Relaxed structures from a DFT study of the etch step CF4(g) → CF3 (on 3 Ta) + F (on 3 Ta) (CF4 breaking its C-F bond) on bare θ-TaN(0001), ending in Ta

They can include metastable forms and reference structures, such as a clean host or a free molecule. Learned potentials proposed many of the starting structures, and made any amorphous part.

A slab (CF4N36Ta48), relaxed in r2SCAN+rVV10 with the first 36 atoms held:
89
Lattice="10.1499 0 0 -5.0749 8.79 0 0 0 27.5" pbc="T T F"
Ta 0 0 6
Ta 5.075 0 6
Ta 2.537 1.465 6
Ta 7.612 1.465 6
Ta 0 2.93 6
Ta 5.075 2.93 6
Ta -2.537 4.395 6
Ta 2.537 4.395 6
Ta 0 5.86 6
Ta 5.075 5.86 6
Ta -2.537 7.325 6
Ta 2.537 7.325 6
N 3.383 0 7.44
N 8.458 0 7.44
N 0.846 1.465 7.44
N 5.921 1.465 7.44
N -1.692 2.93 7.44
N 3.383 2.93 7.44
N 0.846 4.395 7.44
N 5.921 4.395 7.44
N -1.692 5.86 7.44
N 3.383 5.86 7.44
N -4.229 7.325 7.44
N 0.846 7.325 7.44
Ta 0 0 8.88
Ta 5.075 0 8.88
Ta 2.537 1.465 8.88
Ta 7.612 1.465 8.88
Ta 0 2.93 8.88
Ta 5.075 2.93 8.88
Ta -2.537 4.395 8.88
Ta 2.537 4.395 8.88
Ta 0 5.86 8.88
Ta 5.075 5.86 8.88
Ta -2.537 7.325 8.88
Ta 2.537 7.325 8.88
N 3.383 0 10.323
N 8.458 0 10.322
N 0.846 1.465 10.323
N 5.921 1.465 10.322
N -1.692 2.93 10.322
N 3.383 2.93 10.322
N 0.846 4.395 10.322
N 5.921 4.395 10.322
N -1.692 5.86 10.323
N 3.383 5.86 10.322
N -4.229 7.325 10.323
N 0.846 7.325 10.322
Ta 0 0 11.77
Ta 5.075 0 11.769
Ta 2.537 1.465 11.77
Ta 7.612 1.465 11.769
Ta 0 2.93 11.769
Ta 5.075 2.93 11.769
Ta -2.538 4.395 11.77
Ta 2.538 4.395 11.769
Ta 0 5.86 11.77
Ta 5.075 5.86 11.769
Ta -2.538 7.325 11.77
Ta 2.537 7.325 11.769
N 3.383 0 13.178
N 8.458 0 13.178
N 0.846 1.465 13.178
N 5.921 1.465 13.178
N -1.692 2.929 13.178
N 3.383 2.93 13.178
N 0.846 4.395 13.178
N 5.92 4.395 13.179
N -1.692 5.86 13.179
N 3.383 5.859 13.178
N -4.229 7.325 13.178
N 0.846 7.325 13.178
Ta 0.001 0 14.647
Ta 5.075 0 14.645
Ta 2.537 1.465 14.646
Ta 7.613 1.466 14.645
Ta 0 2.93 14.645
Ta 5.074 2.93 14.646
Ta -2.538 4.395 14.647
Ta 2.537 4.395 14.645
Ta 0 5.86 14.647
Ta 5.075 5.86 14.645
Ta -2.537 7.326 14.646
Ta 2.538 7.326 14.645
F -0.352 5.743 18.145
F -2.228 4.662 18.164
F -2.224 6.824 18.275
C -1.585 5.722 18.635
F -1.532 5.653 19.954

A slab (CF4N36Ta48), relaxed in r2SCAN+rVV10 with the first 36 atoms held:
89
Lattice="10.1499 0 0 -5.0749 8.79 0 0 0 27.5" pbc="T T F"
Ta 0 0 6
Ta 5.075 0 6
Ta 2.537 1.465 6
Ta 7.612 1.465 6
Ta 0 2.93 6
Ta 5.075 2.93 6
Ta -2.537 4.395 6
Ta 2.537 4.395 6
Ta 0 5.86 6
Ta 5.075 5.86 6
Ta -2.537 7.325 6
Ta 2.537 7.325 6
N 3.383 0 7.44
N 8.458 0 7.44
N 0.846 1.465 7.44
N 5.921 1.465 7.44
N -1.692 2.93 7.44
N 3.383 2.93 7.44
N 0.846 4.395 7.44
N 5.921 4.395 7.44
N -1.692 5.86 7.44
N 3.383 5.86 7.44
N -4.229 7.325 7.44
N 0.846 7.325 7.44
Ta 0 0 8.88
Ta 5.075 0 8.88
Ta 2.537 1.465 8.88
Ta 7.612 1.465 8.88
Ta 0 2.93 8.88
Ta 5.075 2.93 8.88
Ta -2.537 4.395 8.88
Ta 2.537 4.395 8.88
Ta 0 5.86 8.88
Ta 5.075 5.86 8.88
Ta -2.537 7.325 8.88
Ta 2.537 7.325 8.88
N 3.383 0 10.323
N 8.458 0 10.322
N 0.846 1.465 10.323
N 5.921 1.465 10.323
N -1.691 2.93 10.322
N 3.384 2.93 10.322
N 0.846 4.395 10.322
N 5.921 4.395 10.323
N -1.692 5.86 10.322
N 3.383 5.86 10.322
N -4.229 7.325 10.323
N 0.846 7.325 10.322
Ta 0 0 11.769
Ta 5.075 0 11.77
Ta 2.537 1.465 11.769
Ta 7.612 1.465 11.77
Ta 0 2.93 11.77
Ta 5.075 2.93 11.77
Ta -2.538 4.395 11.769
Ta 2.537 4.395 11.77
Ta 0 5.86 11.769
Ta 5.075 5.86 11.769
Ta -2.537 7.325 11.77
Ta 2.537 7.325 11.77
N 3.383 -0.001 13.179
N 8.458 0 13.178
N 0.846 1.465 13.177
N 5.921 1.465 13.178
N -1.692 2.93 13.178
N 3.383 2.93 13.178
N 0.846 4.395 13.177
N 5.921 4.395 13.178
N -1.692 5.86 13.177
N 3.383 5.86 13.178
N -4.229 7.325 13.178
N 0.846 7.325 13.178
Ta 0 0.001 14.645
Ta 5.074 0.002 14.645
Ta 2.537 1.466 14.644
Ta 7.612 1.465 14.646
Ta 0.001 2.93 14.645
Ta 5.075 2.931 14.645
Ta -2.537 4.393 14.644
Ta 2.537 4.395 14.646
Ta 0 5.858 14.644
Ta 5.074 5.86 14.644
Ta 2.537 7.325 14.646
Ta -2.538 7.324 14.65
F -2.485 7.106 17.973
F 1.479 0.079 18.56
F 3.641 0.093 18.621
C -2.516 8.145 18.803
F -2.548 7.704 20.049
